Simulation summary

Formula & Symmetry & Method & Remark & Energy of formation [eV/atom] \\
\hline
Li6AsO5I & F-43m & DFT-PBEsol & - & -1.8 \\
La-Cd-Al compound La$_2$CdAl$_7$ & P4mm & DFT (LDA) & - & -0.4 \\
scandium gallium aluminum antimonide (ScGa$_4$AlSb$_6$) & P3m1 & hybrid DFT (HSE06) & doubtful: it includes the strain energy of another functional's geometry & -0.3 \\
HfZn2Ge & P4/mmm & DFT (r2SCAN) & - & -0.3 \\
In$_3$N$_2$P & I$\bar{4}$m2 & DFT-PBEsol & - & 0.1 \\
InSb3N2As2 & P3m1 & PET-MAD-S 1.6 (machine-learned potential) & - & 0.4 \\
RbLaTl₂I₆ & R3 & WC & - & -1.4 \\
ZnHg$_4$S$_4$Te & Imm2 & BEEF-vdW & - & -0.2 \\
Au-Ag-Cu compound Au$_2$AgCu & P4/mmm & hybrid DFT (HSE06) & - & -0.1 \\
Ti3NbAl4 & C2 & DFT (r2SCAN) & - & -0.4 \\
Cd5Se4Te & R3m & r²SCAN-L & - & -0.7 \\
Pb2MnI6 & P-31m & DFT (r2SCAN) & doubtful: it includes the strain energy of another functional's geometry & -0.9 \\
ScRuGe & P-62m & DFT (LDA) & doubtful: it includes the strain energy of another functional's geometry & -0.8 \\
Zn$_2$SrBaO$_2$S$_2$ & P3m1 & r²SCAN+D3(BJ) & - & -2.1 \\
cadmium mercury zinc telluride (CdHgZn$_2$Te$_4$) & R3m & DFT-PBEsol & - & -0.3 \\
Sc3YAl2N6 & P-3m1 & DFT-PBEsol & - & -1.7 \\
Cr5Al & P4/mmm & DFT-PBEsol & doubtful & 0.0 \\
Mg4LaAg & P4/mmm & MACE-MPA-0 (machine-learned potential) & - & -0.1 \\
strontium palladium phosphide (SrPd$_2$P$_4$) & I4/mmm & DFT (LDA) & doubtful: it includes the strain energy of another functional's geometry & -0.7 \\
La-Ti-Ir compound LaTi$_2$Ir$_2$ & I4/mmm & PET-MAD-S 1.6 (machine-learned potential) & - & -0.9 \\
cadmium zinc selenide (CdZnSe$_2$) & Cm & BEEF-vdW & - & -0.7 \\
Ti-V-Mo-Co compound TiVMoCo & F$\bar{4}$3m & MACE-MPA-0 (machine-learned potential) & - & -0.2 \\
Ba-Sr-Cu-Ga compound BaSr$_2$Cu$_6$Ga$_3$ & C2/m & DFT-PBEsol & - & -0.2 \\
AgIn3 & P4/mmm & SG4 & - & 0.0 \\